Simulation summary

| crystal | space group | functional | result |
|---|---|---|---|
| GePtSc | Pnma, No. 62 | PBEsol + SOC | a-axis resistivity at 300 K 50 micro-ohm cm; ρb(300 K) 26 micro-ohm cm; ρc(300 K) 59 micro-ohm cm |
| Er₂O₂S | P3̄m1, No. 164 | DFT (r2SCAN) | high-frequency edge of the phonon DOS 568 cm-1; highest zone-centre LO frequency 567 cm-1; arithmetic mean of the phonon frequencies 280 cm-1; Debye temperature from the mean phonon frequency 536 K; widest phononic band gap 0 cm-1; zero-point vibrational energy (ZPVE) 52.0 meV per atom |